| formula | symmetry | theory | color coordinate L* | CIELAB a* (+ red, − green) | b* coordinate in CIELAB colour space | CIE 1976 a,b chroma |
|---|---|---|---|---|---|---|
| Na3Cd2IrO6 | C2/m | DFT (r2SCAN) | 46 | -7 | 2 | 7 |
| rhombohedral Sc₂Pd₆Ga | R3̄m, no. 166 | DFT (r2SCAN) | 81 | 1 | 0.00 | 1 |
| hexagonal Sc₃Cu₃GeSi₂ | P6̄2m, no. 189 | DFT (r2SCAN) | 75 | 0.00 | 1 | 1 |
| LaRhGe | P21/c | DFT (r2SCAN) | 77 | 0.00 | 1 | 1 |
| orthorhombic NpSiH | Cmcm, no. 63 | DFT (r2SCAN) | 71 | 3 | 1 | 3 |
| Sr2AgZn4Al3 | P-4m2 | DFT (r2SCAN) | 83 | -1 | 7 | 7 |
| tetragonal Pd₅ZnSe | P4/mmm, no. 123 | DFT (r2SCAN) | 83 | 1 | 3 | 3 |
| tetragonal Ca₂Cu₄GeP₃ | P4̄m2, no. 115 | DFT (r2SCAN) | 67 | 6 | -1 | 6 |
| trigonal CuZnSe₂ | P3m1, no. 156 | DFT (r2SCAN) | 32 | 8 | -14 | 16 |
| monoclinic KPdSn | C2/m, no. 12 | DFT (r2SCAN) | 77 | 0.00 | 4 | 4 |
| tetragonal SrAgAu₂In | I4̄m2, no. 119 | DFT (r2SCAN) | 87 | 1 | 4 | 5 |
| tetragonal Ba₂NiBi₅ | I4mm, no. 107 | r2SCAN+rVV10 | 81 | 1 | 8 | 9 |